Calculated properties

crystal & space group & functional & magnetization M [Bohr magnetons per atom] \\
\hline
monoclinic CuZn4AlS6 & C2 & DFT-HSE06 & 0.0 \\